| Compound | Case | Method | Remark | Result |
|---|---|---|---|---|
| amorphous HfO$_2$ with a surface OH density of 6.7 nm⁻² | C atom (bonded to 3 H and C; one of 2 alike) of intact adsorbed HNEt2, coverage = 0.84/nm2 | HSE06 ΔSCF on r2SCAN+rVV10 geometries | not checked against measurements; one small patch, and a learned potential made the glass | core-level C 1s binding-energy shift (relative to C bonded to 3 H and C in gaseous HNEt2) -0.86 eV |
| hydroxylated monoclinic ZrO2(-111), with 4.5 bridging OH per nm² | C atom (in C12H33HfN4; bonded to 3 H and N; one of 4 alike) of reacted Hf(NEtMe)4 (turned into C12H33HfN4 (with H from the slab, on O and Zr)), coverage 0.75 per nm² | r2SCAN ΔSCF on r2SCAN+rVV10 geometries | not checked against measurements; other products may be lower | core-level C 1s binding-energy shift (relative to C bonded to 3 H and N in gaseous Hf(NEtMe)4, a mean over 4 such atoms) -0.55 eV; initial-state part of the C 1s shift (relative to C bonded to 3 H and N in gaseous Hf(NEtMe)4, a mean over 4 such atoms) 0.29 eV; final-state (screening) part of the C 1s shift (relative to C bonded to 3 H and N in gaseous Hf(NEtMe)4, a mean over 4 such atoms) -0.84 eV |
| bare (111)-oriented iridium surface | C atom (in C8H20N2Si; bonded to 3 H and C; one of 4 alike) of reacted SiH2(NEt2)2 (split into C8H20N2Si (on Ir) and 2 × H (on Ir)), coverage = 0.63/nm2 | RPBE ΔSCF on r2SCAN+rVV10 geometries | not checked against measurements; other products may be lower; a charge-transfer final state, so the main line may lie higher | core-level C 1s binding-energy shift (relative to C bonded to 3 H and C in gaseous SiH2(NEt2)2, after adding the adsorbate-free surface's work function) 0.07 eV |
| amorphous SiO$_2$ with a surface OH density of 4.1 nm⁻² | C atom (in C6H16NSi; bonded to 2 H, N and C; one of 2 alike) of the adsorbed product of the step O-H* + SiMe3(NEt2) → O-SiMe2(NEt2)* + CH4, coverage = 0.69/nm2 | PBEsol ΔSCF on r2SCAN+rVV10 geometries | not checked against measurements; one small patch, and a learned potential made the glass; the surface is metastable, as it has a lower form; the product may have lower forms | core-level C 1s binding-energy shift (relative to C bonded to 2 H, N and C in gaseous SiMe3(NEt2)) -0.12 eV |
| bare (0001)-oriented ruthenium surface | C atom (bonded to H, 2 C and Hf; C-C 1.43 to 1.46 Å, C-Hf 2.38 Å) of intact adsorbed Hf(MeCp)2Me(OMe), coverage = 0.63/nm2 | RPBE ΔSCF on r2SCAN+rVV10 geometries | not checked against measurements; partly dissociated, with a bond stretched by over 18%; at best metastable, as a reacted form is lower | core-level C 1s binding-energy shift (relative to C bonded to H, 2 C and Hf in gaseous Hf(MeCp)2Me(OMe), a mean over 4 such atoms, after adding the adsorbate-free surface's work function) -0.94 eV |
| clean (10$\bar{1}$0) surface of β-Si$_3$N$_4$ | C atom (in a molecule with no bond to the surface; bonded to 3 H and Ga; C-Ga 1.88 Å) of intact adsorbed GaMe3, coverage = 0.76/nm2 | HSE06 ΔSCF on r2SCAN+rVV10 geometries | not checked against measurements; partly dissociated, with a bond stretched by over 18%; at best metastable, as a reacted form is lower; less sure, as electrons probably drifted into a level that the hole pulls down | core-level C 1s binding-energy shift (relative to C bonded to 3 H and Ga in gaseous GaMe3) 0.97 eV |
| bare GaAs(110) surface | C atom (bonded to H and 2 C; C-C 1.38 to 1.41 Å) of intact adsorbed Pt(MeCp)Me3, coverage = 0.74/nm2 | HSE06 ΔSCF on r2SCAN+rVV10 geometries | not checked against measurements; partly dissociated, with a bond stretched by over 18% | core-level C 1s binding-energy shift (relative to C bonded to H, 2 C and Pt in gaseous Pt(MeCp)Me3, 1.43, 1.43 and 2.33 Å from its heavy neighbours) -1.21 eV |